First-principles data

Task: estimate the RPBE//rev-vdW-DF2 result for HCOO on the (111) surface of iridium precovered with 2.9 CH2CHCH2 species per nm² (1.03 nm² cell) (remark: the same calculation in rev-vdW-DF2 missed its lab check on clean surfaces).
Answer: formation energy (against H2O(g), CH4(g) and H2(g)) 2.46 eV and change in adsorption energy from the clean surface (positive if weaker) 0.43 eV

Q: What does PBEsol on HSE06 geometries give for the B_Al–Y_Al center in aluminum nitride (charge +1, spin 1/2, about Cs symmetry, nucleus: N with 4 Al at 1.86 to 1.89 Å, 2.92 Å from the atom with the most spin, mean of 2 alike)?
A: The isotropic ¹⁴N hyperfine coupling a is 2.23 MHz, the axial ¹⁴N hyperfine coupling b (A∥ = a + 2b) is 3.32 MHz, the quadrupole coupling eQVzz/h of ¹⁴N is -0.23 MHz and the net spin on the atom (in its Voronoi cell) is 0.062 electrons.

Task: estimate the r²SCAN result for the recoil ejection of C from the surface of H-terminated 4H-SiC(0001) with one H bonded to every topmost Si (kick 50° from the outward normal at a random open azimuth to the C atom, which has 4 C-Si bonds to the surface and lies 2.10 Å below the highest atom, 0.98 nm² cell at 0 K) (remark: not checked against measurements).
Answer: frozen-atom removal energy (to take neutral C far away with every atom frozen) 13.23 eV

Q: What does harmonic transition-state theory on optB88-vdW//rev-vdW-DF2 give for the CH3CHCHC* → CH2CHCHC* + H* step on a η2-CuAl(001) slab with Al/Cu termination, Miller indices referred to axes b < c < a (remark: the same calculation in rev-vdW-DF2 missed its lab check on barriers)?
A: The log10 of the forward rate constant in s⁻¹ (200 °C) is 3.5, the log10 of the forward rate constant in s⁻¹ (300 °C) is 5.2, the log10 of the forward rate constant in s⁻¹ (400 °C) is 6.3 and the log10 of the backward rate constant in s⁻¹ (300 °C, per site at unit coverages) is 3.4.

Task: estimate the HISS result for Cu_Ti in anatase titania (net spin 5 μB at charge +2 and 4 μB at charge +1) (remark: the same atoms are lower as another defect).
Answer: mass-weighted displacement ΔQ between the charge states (+2/+1) 2.51 amu^½ Å and largest displacement of an atom between the charge states (+2/+1) 0.21 Å

Q: What does HISS give for a Si vacancy near the interface of HfSiO4 on Si(001) (8.6 Å into the Si from interface 1, the upper (001) face of Si against HfSiO4, at a site bonded to 4 Si) (remark: one site in one model; the defect moves or rebonds away from this site; not converged with the cell's size; the same calculation in HSE06 missed its lab check)?
A: The transition level above valence band of Si (0/-1) is 0.82 eV and the transition level above valence band of Si (-1/-2) is 1.41 eV.

Q: What does r²SCAN give for an In atom (with a share of the trapped electrons; neighbours O at 2.07, 2.11, 2.21 and 2.64 Å; nearest metal In at 2.74 Å; 3.52 Å from the defect) at interstitial H (charge -1; as a hydroxyl; nearest metals Zn at 2.4 Å, Zn at 2.5 Å, Ga at 2.5 Å, In at 2.8 Å and Ga at 3.0 Å) in amorphous In-Ga-Zn oxide (In:Ga:Zn = 2:1:3) (remark: not checked against measurements; a learned potential made the glass; metals trap two of the electrons, and in HSE06 such forms are almost never as stable as charge +1; includes a lasting rearrangement of the glass; without the cell's charged background, about 0.2 eV higher per unit of positive charge; with the core hole its sign may differ)?
A: The initial-state In 1s binding-energy shift (relative to its element's mean in the defect-free film) is 0.42 eV and the initial-state In 1s binding-energy shift (relative to the same atom without the defect) is 0.26 eV.

Task: estimate the HSE result for a P vacancy near the interface of HfO2 on In-terminated InP(001) (8.0 Å into the InP from interface 1, the upper cation-terminated (001) face of InP against HfO2, at a site bonded to 4 In) (remark: one site in one model; a metastable level; this method missed its lab check).
Answer: transition level above valence band of InP (0/-1) 0.94 eV, transition level below conduction band of InP (0/-1) 0.38 eV, transition level above valence band of amorphous HfO2 (0/-1) 2.74 eV and transition level below conduction band of amorphous HfO2 (0/-1) 2.82 eV

Q: What does r²SCAN give for vacancy-mediated rhenium diffusion in ruthenium monosilicide (Pm-3m, #221) (on Ru's site, paired with a vacancy of Ru)?
A: The Bader charge of Re (at the transition state) is -0.85 e, the magnetic moment of Re (at the transition state) is 0 μB, the relaxation volume (at the transition state) is 3.1 Å³ and the shortest Re-Si distance (at the transition state) is 2.34 Å.

Task: estimate the rev-vdW-DF2 result for the band of the Hf-O stretch of OH bonded to Hf (one mode per cell) at the reacting site after the step Hf-O-H* + Hf(NMe2)4 → Hf-O-Hf(NMe2)3* + HNMe2 (earlier: HfCl4 binds at O-H and loses Cl as HCl, then H2O replaces the grafted group's Cl with OH, releasing HCl (three times)) on OH-terminated α-cristobalite SiO2(101) with 4.9 single Si-OH groups per nm² (1.6 nm² cell) (remark: not checked against measurements; the product may have lower forms; less sure, as it couples to atoms that were held).
Answer: infrared intensity (per cell, field normal to the surface) 0.5 km/mol

Q: What does HSE give for Ni_Mg in magnesia (charge +1, spin 1/2, about D4h symmetry, nucleus: Mg with 6 O at 2.08 to 2.11 Å, 4.23 Å from the atom with the most spin, mean of 2 alike)?
A: The quadrupole coupling eQVzz/h of ²⁵Mg is 0.22 MHz, the net spin on the atom (in its Voronoi cell) is 0.005 electrons, the net s spin on the atom (in its PAW sphere) is 0.001 electrons, the net p spin on the atom (in its PAW sphere) is 0.001 electrons and the net d spin on the atom (in its PAW sphere) is 0.001 electrons.

Q: What does r2SCAN ΔSCF on r2SCAN+rVV10 geometries give for an N atom (bonded to 2 C, and to Si of the surface) of intact adsorbed pyridine on amorphous Si3N4 surface with F and NH densities of 4.3 and 4.3 nm⁻², respectively (coverage 0.86 per nm²) (remark: its lab check passed, but had no case like this; one small patch, and a learned potential made the glass; the surface is metastable, as it has a lower form)?
A: The initial-state part of the N 1s shift (relative to the substrate's own line) is 2.68 eV.

Q: What does LDA give for tetragonal (P42/nmc) Hf0.25Zr0.75O2 with Mg on 3.12% of the cation sites and compensating vacancies on 1.56% of the O sites (stress-free, one quasi-random Zr24Hf7MgO63 cell) (remark: not checked against measurements)?
A: The mean optical permittivity is 5.43.

Q: What does DD-r2SCAN give for Au_Ge in argutite (germanium oxide) (net spin 1 μB at charge 0 and 2 μB at charge -1) (remark: from an extrapolated curve; such barriers missed their lab check, and real ones can be far lower)?
A: The classical capture barrier from the configuration-coordinate curves (hole capture at charge -1) is 0.80 eV.

Q: What does GGA-PBEsol give for antisite disorder in YSi (Cmcm) (long-range order parameter 0.75, where 1 is ordered and 0 random) (remark: the lattice partly rebuilt itself on relaxing; a cell changed shape, which a film might not allow)?
A: The density is 4.46 g/cm³ and the volume change from the perfect crystal with as many sites (uncertain by 0.5 points or more) is 3.5 %.

Q: What does RPBE at r2SCAN's lattice give for the C_O–V_O center in hafnium dioxide (Pca21, #29) (charge +3, at a 3-fold site of O and a 4-fold site of O, C1 symmetry)?
A: The bond length C-O (at the defect) is 1.416 Å.

Q: What does DD-PBE0 on HSE06 geometries give for the Be_B–C_N center in boron nitride (F-43m, #216) (charge -1, spin 1/2, about C3v symmetry, nucleus: Be with 3 N at 1.63 Å and 1 C at 1.82 Å, part of the defect, 1.82 Å from the atom with the most spin)?
A: The isotropic ⁹Be hyperfine coupling a is -15.2 MHz, the axial ⁹Be hyperfine coupling b (A∥ = a + 2b) is -4.55 MHz, the quadrupole coupling eQVzz/h of ⁹Be is 1.17 MHz and the net spin on the atom (in its Voronoi cell) is 0.146 electrons.

Q: What does PBE0-D3(BJ)//ωB97X-D3(BJ) give for the reactant complex of the gas-phase reaction MoCp2 + Si(NH2)(OSiH3)3 → MoH(NHSi(OSiH3)3)Cp2 (triplet; second reactant: a molecular model of an amino group on oxide; surface modeled: silicon oxynitride) (remark: not checked against measurements)?
A: The enthalpy at 298 K relative to the separated reactants is -33.6 kJ/mol.

Q: What does HSE06 ΔSCF on r2SCAN+rVV10 geometries give for a surface Zr atom (bonded to 6 O, and to O of the adsorbate; 1.6 Å below the adsorbate-free surface's top heavy atom) beside intact adsorbed CO2 on (-111)-oriented monoclinic ZrO2 after surface hydroxylation (4.5 × 10¹⁴ OH/cm² in bridging sites) (coverage 0.75 per nm²) (remark: its lab check passed, but had no case like this; its calibration, in a metal, may not carry over; a bond of the surface opens; less sure for a transition metal in a compound)?
A: The core-level Zr 3d5/2 binding energy (from the vacuum level of the adsorbate-free surface, calibrated to one measured line) is 186.21 eV.

Task: estimate the HSE06 ΔSCF on r2SCAN geometries result for an O atom (neighbours Zn at 1.94 Å (which has 4 O), Zn at 1.98 Å (4 O), In at 2.14 Å (5 O), In at 2.49 Å (6 O); 2.4 Å from the defect) at interstitial H (charge -1; as H on metal; nearest metals Zn at 1.7 Å, In at 1.9 Å, Zn at 2.2 Å, In at 2.5 Å and Zn at 2.9 Å) in amorphous indium zinc oxide with an atomic In:Zn ratio of 1:3 (remark: not checked against measurements; a learned potential made the glass; usually not the lowest form at this charge; without the cell's charged background, about 0.2 eV higher per unit of positive charge).
Answer: core-level O 1s binding-energy shift (relative to its element's mean in the defect-free film) -0.54 eV

Task: estimate the r2SCAN+rVV10 result for the band of the antisymmetric Ti-O stretch of O bonded to three Ti (16 modes per cell) on TiN(111), with a full layer of O in the places of the next N, and H on one O in three (0.9 nm² cell) (remark: an idealized termination).
Answer: mean length of the stretching bonds 1.970 Å and Cartesian force constant between the bond's two atoms (along the bond) 4.7 eV/Å²

Task: estimate the HSE06 + transition-state theory with a kT/h prefactor result for an O vacancy near the interface of SiO2 on the polar faces of Al0.25Ga0.75N (1.1 Å into the amorphous SiO2 from interface 2, the N face, (000-1), of Al0.25Ga0.75N against SiO2, total charge 0, reaction: Si-Si + H2 → Si-H + H-Si) (remark: one path at one site in one model; not checked against measurements).
Answer: log10 of the zero-point-corrected forward rate per second (at 125 °C) -19.2, log10 of the zero-point-corrected forward rate per second (at 400 °C) -5.8, log10 of the zero-point-corrected reverse rate per second (at 125 °C) -8.9 and log10 of the zero-point-corrected reverse rate per second (at 400 °C) 0.2

Task: estimate the r2SCAN-D4/SMD//B3LYP-D4 result for the aqueous cleavage of the Si-O bond of Si(CH3)2-O in the ring Si(CH3)2O(SiH2O)3 (a cluster model of a low-k organosilicate) by HF (3 further explicit waters, etchant at 1 mol/L, associative path) (remark: this method missed its lab check).
Answer: Gibbs energy of the reactant complex relative to the separated reactants (25 °C) 30.4 kJ/mol, Gibbs energy of the intermediate relative to the separated reactants (adduct, 25 °C) 92.2 kJ/mol and Gibbs energy of the product complex relative to the separated reactants (25 °C) 20.1 kJ/mol

Task: estimate the r²SCAN result for N_i in gallium(III) arsenide (in its lowest form at each charge) (remark: the spin is unsure; one charge would lose its carrier to a band).
Answer: transition level above valence band (+1/0) -0.25 eV, pressure coefficient of the transition level's height above the valence band (+1/0) -8 meV/GPa and pressure coefficient of the transition level's depth below the conduction band (+1/0) 119 meV/GPa

Task: estimate the rev-vdW-DF2 result for an ordered monolayer of the phosphonic acid C6H7O3P (R-PO(OH)2 → RPO3* + H2, R = phenyl) on clean Au(111) (3.92 molecules per nm², 2 per cell) (remark: without the herringbone reconstruction).
Answer: mean number of bonds to the surface 3 per molecule and mean bond length from the molecule's O to the surface's Au 2.14 Å

Task: estimate the GGA-PBEsol result for Ti substituting for Si at the coincidence interface of tetragonal MoSi2(110) with Ta-terminated WC-type TaN(0001) (one solute atom per 0.71 nm², matched at 4:9 surface cells, rotated by 0.1°, TaN strained by 2.8% and 2.5%) (remark: the same calculation in r2SCAN missed its lab check; an idealized interface, with no sites tried inside the TaN; the conductor would break within itself first).
Answer: Rice-Wang change in the work of separation per solute atom (negative if embrittling) (solute on the TaN fracture surface) 1.52 eV

Task: estimate the ωB97M-V/SMD//B3LYP-D4 result for the transition state in the aqueous cleavage of the Si-C bond of Si(OH)3-CH3 (a cluster model of a low-k organosilicate) by water (no further explicit waters, etchant at 1 mol/L, direct path with no adduct; at this point: Si-O forms, Si-C breaks and H transfer).
Answer: Si-C Wiberg bond order (bond to the leaving group) 0.39, intrinsic atomic orbital charge on the central Si 1.89 e, intrinsic atomic orbital charge on the leaving C -0.90 e and Si-O Wiberg bond order (forming bond) 0.42

Q: What does ωB97M-V/SMD//B3LYP-D4 with 12 explicit outer waters give for [Sc(SO4)(OH)(H2O)5] dissolved in water (pentagonal bipyramidal, singlet, ligand bound by 1 sulfuryl O; ligand, in any protonation state: sulfate)?
A: The total intrinsic atomic orbital charge on the outer waters is 0.09 e.

Task: estimate the RPBE result for Cl diffusion along the Σ11 symmetric tilt grain boundary of fcc Cu with boundary plane (332) and tilt axis [1-10] (remark: the same calculation in r2SCAN missed its lab check).
Answer: migration barrier of the pair of substitutional Cl and a vacancy on Cu sites (along [1-10]) 0.63 eV, migration barrier of the pair of substitutional Cl and a vacancy on Cu sites (along [11-3]) 1.20 eV, migration barrier of the Cl interstitial or interstitialcy (along [1-10]) 0.31 eV and migration barrier of the Cl interstitial or interstitialcy (along [11-3]) 1.31 eV

Task: estimate the r2SCAN with a full core hole result for an O atom (of a hydroxyl; neighbours Ga at 1.94 Å (which has 4 O), Zn at 2.11 Å (4 O), Zn at 2.14 Å (4 O); H at 0.974 Å; 0.97 Å from the defect) at interstitial H (charge +1; as a hydroxyl; nearest metals Ga at 2.4 Å, Zn at 2.5 Å, Zn at 2.6 Å, Ga at 2.8 Å and Ga at 3.1 Å) in amorphous gallium zinc oxide with an atomic Ga:Zn ratio of 2:1 (1 eV broadening, energy scale calibrated to ZnO's measured peak) (remark: such values missed their lab check; a learned potential made the glass).
Answer: onset of the O K-edge absorption (where the cross-section reaches 0.25 Mb) 534.52 eV, centroid of the O K-edge absorption (over 528 to 548 eV) 539.22 eV and peak energy of the O K-edge absorption (the only peak) 537.7 eV

Q: What does HSE06 on r2SCAN geometries give for a Zn atom (bonded to 4 O; 3.97 Å from the defect) at an O vacancy (charge 0; the missing O was bonded to 4 Zn; nearest metals Zn at 1.6 Å, Zn at 1.8 Å, Zn at 1.8 Å, Zn at 2.2 Å and Zn at 2.7 Å) in amorphous indium zinc oxide with an atomic In:Zn ratio of 1:5 (remark: such values missed their lab check; a learned potential made the glass; it may ionize in a larger cell)?
A: The quadrupole coupling C_Q of ⁶⁷Zn is -20.3 MHz.

Q: What does LAK + defect scattering theory give for the rearranged defect originating from N_Al in Al3Ni5 (Cmmm, #65) (begun on the 4j Al site, with the a axis shorter than b) (remark: not checked against measurements; a host atom left its site as it relaxed)?
A: The residual resistivity in the dilute limit (averaged over directions) is 53.7 μΩ cm per at.%.